DFT results

DFT (PBE) gives ZrTa2IrSi4 (space group Pm) (remark: doubtful: it includes the strain energy of another functional's geometry) a ΔHf of -0.44 eV atom⁻¹.

DFT (PBEsol) gives Pb2HfSnO6 (space group Amm2) a ΔHf of -2.08 eV atom⁻¹.

As measured, VP (P63/mmc) has a formation enthalpy of -255.2 kJ/mol (298 K). MS2 gives NiAs-type vanadium monophosphide (space group P63/mmc) (remark: doubtful: it includes the strain energy of another functional's geometry) a ΔHf of -0.79 eV atom⁻¹.

r2SCAN meta-GGA predicts that HfMoZrTiO8 (space group P2) (remark: doubtful: it includes the strain energy of another functional's geometry) has a ΔHf of -3.19 eV atom⁻¹.

DFT (PBE) gives WPtPd2Si4 (space group Pm) a ΔHf of -0.43 eV atom⁻¹.

optB88-vdW gives MoSeTe (space group P-6m2) a ΔHf of -0.43 eV atom⁻¹.

DFT-LDA predicts that Co2GeSi (space group Pmn21) (remark: doubtful: it includes the strain energy of another functional's geometry) has a ΔHf of -0.45 eV atom⁻¹.

DFT (PBE) gives Pd4GeSi (space group Pmmn) a ΔHf of -0.44 eV atom⁻¹.